Simulation summary

- GeSi2C2Sn (No. 156), shear strain of +5.4% between the [1-100] and [11-20] directions: r²SCAN resistivity at 300 K 42.4 μΩ cm
- NiSi2 (No. 225): GGA-PBEsol resistivity at 300 K 10.9 μΩ cm [lab value: resistivity = 50 μΩ cm (approximate)]
- Mg2PtAg (Fm-3m): r²SCAN resistivity at 300 K 4.7 μΩ cm
- GaAg5Zr (No. 123): r²SCAN (remark: doubtful) resistivity at 300 K 60.3 μΩ cm
- Ga3ZnLa (No. 107): r²SCAN resistivity at 300 K 23.2 μΩ cm
- SnLa2Se (No. 166): GGA-PBEsol (remark: doubtful) resistivity at 300 K 75.6 μΩ cm
- InNiZnSc (No. 216): GGA-PBEsol resistivity at 300 K 25.2 μΩ cm
- PtIr (No. 141): r²SCAN resistivity at 300 K 8.0 μΩ cm
- Cd5Mg (No. 189): GGA-PBEsol resistivity at 300 K 11.0 μΩ cm
- In2Sr (No. 74): r²SCAN resistivity at 300 K 42.7 μΩ cm
- SrTaPt (P4/nmm): r²SCAN resistivity at 300 K 42.6 μΩ cm
- BaAuSi2Ge (I4mm): r²SCAN resistivity at 300 K 20.9 μΩ cm
- Au2TaTi5 (No. 115): r²SCAN resistivity at 300 K 33.3 μΩ cm
- AgRuW2 (No. 65): GGA-PBEsol resistivity at 300 K 15.9 μΩ cm
- La2Pd2GeAs (P-6m2): GGA-PBEsol resistivity at 300 K 87.1 μΩ cm
- trigonal BaSi2 (No. 164): GGA-PBEsol resistivity at 300 K 26.9 μΩ cm
- Au: r²SCAN resistivity at 300 K 2.9 μΩ cm [lab value: resistivity = 2.4 μΩ cm (bulk value)]
- AlCu5 (No. 189): r²SCAN resistivity at 300 K 3.6 μΩ cm
- MoZr2Ta2P5 (No. 187): GGA-PBEsol resistivity at 300 K 69.4 μΩ cm
- HfTiSi2 (Pmn21): GGA-PBEsol resistivity at 300 K 21.2 μΩ cm
- Ti2Si (P-62m): r²SCAN resistivity at 300 K 27.9 μΩ cm
- Mo3Nb2Hf (No. 65), in the unit cell of TaNb2Mo3: GGA-PBEsol resistivity at 300 K 10.9 μΩ cm
- InZr4GeN2 (No. 187): r²SCAN resistivity at 300 K 37.7 μΩ cm
- Y2Si (No. 63): GGA-PBEsol (remark: doubtful) resistivity at 300 K 101.7 μΩ cm
- W5Ta (No. 65): GGA-PBEsol resistivity at 300 K 4.7 μΩ cm
- Rh2Ru4WTa (No. 12): r²SCAN resistivity at 300 K 14.7 μΩ cm
- Ta2V (No. 164), in the unit cell of VMo2: r²SCAN resistivity at 300 K 20.4 μΩ cm
- Pt3TaMg2 (No. 123): r²SCAN resistivity at 300 K 10.2 μΩ cm
- TaNbTiC3 (No. 44): GGA-PBEsol resistivity at 300 K 15.8 μΩ cm
- SnTa (No. 139): GGA-PBEsol resistivity at 300 K 39.7 μΩ cm
- AlGa2N2P (No. 156), (11-20) in-plane biaxial strain of +2%, no out-of-plane cell relaxation: GGA-PBEsol (remark: doubtful) resistivity at 300 K 37.4 μΩ cm
- Al6NbMo (No. 65): GGA-PBEsol resistivity at 300 K 83.1 μΩ cm